Computed values

RPBE gives bulk diffusion of rhenium in bcc tungsten (remark: the same calculation in r2SCAN missed its lab check) an activation energy for migration of the Re–vacancy pair on W sites of 1.70 eV.